Calculated properties

Formula  Space group  Case  Method  Remark  Result
Si-terminated fluorite CoSi2(111) / C54 TiSi2(001) junction  -  stack given bottom-up, 7 surface cells matched to 4, strains of up to 2.3%, close-packed rows twisted 10° from one crystal to the next, shortest axis a, longest axis c  DFT (r2SCAN)  an idealized interface  interlayer spacing (between the lower CoSi2 and the upper TiSi2) 1.60 Å; shortest Si-Si distance (between the lower CoSi2 and the upper TiSi2) 2.39 Å; shortest Si-Ti distance (between the lower CoSi2 and the upper TiSi2) 2.45 Å; shortest Co-Si distance (between the lower CoSi2 and the upper TiSi2) 2.26 Å; shortest Co-Ti distance (between the lower CoSi2 and the upper TiSi2) 2.67 Å
gas-phase dissociation HfCl3(OMe)⁻ → HfCl2(OMe) + Cl⁻  -  -  ωB97M-V//ωB97X-D3(BJ)  not checked against measurements  dissociation energy at 0 K 2.34 eV
gas-phase reaction WCl4(OH)2 → WCl4(OH) + OH  -  -  CCSD(T)//PBE0-D3(BJ)  not checked against measurements  bond dissociation enthalpy at 298 K 290.8 kJ/mol
amorphous SiO2 with 4.1 OH per nm²  -  intact adsorbed SiH2, coverage 0.69 per nm²  r²SCAN on r²SCAN+rVV10 geometries  one small patch, and a learned potential made the glass; the surface is metastable, as it has a lower form; at best metastable, as a reacted form is lower  shift of the vacuum level by the adsorbate (relative to the adsorbate-free surface) 0.32 eV
defect pyrochlore CdTiO3  -  unstressed  r²SCAN+rVV10  not checked against measurements; the defect-pyrochlore cell is probably only metastable; the defect-pyrochlore cell's phonons weren't tested  energy relative to the perovskite phase 1569.1 meV per formula unit
Ga2O3 in the amorphous phase  -  O atom (bonded to 4 Ga; 3.64 Å from the defect) at interstitial H (charge -1; as a hydroxyl; nearest metals Ga at 2.4 Å, Ga at 2.4 Å, Ga at 2.8 Å, Ga at 3.2 Å and Ga at 3.4 Å)  HSE06 on r²SCAN geometries  such values missed their lab check; a learned potential made the glass; metals trap two of the electrons, and in HSE06 such forms are almost never as stable as charge +1; includes a lasting rearrangement of the glass  quadrupole coupling C_Q of ¹⁷O 3.16 MHz
copper  Fm-3m  He_i, another low-energy configuration, He with 6 neighboring Cu, 1.79 Å from the closest Cu site of the perfect crystal  DFT (r2SCAN)  -  Bader charge of He -0.12 e; Bader volume of He 3.8 Å³
shorted MIM capacitor with a wurtzite AlN(0001) dielectric and Al(111) electrodes  -  10 cation layers thick, fcc Al strained to match the film, abrupt interfaces, single domain  TASK on r²SCAN+rVV10 geometries  the same calculation in r2SCAN+rVV10 missed its lab check; an electrode reconstructed; includes any change in the interface's bonding  change in the electron barrier on polarization switching (pointing away from the electrode minus toward it) -0.14 eV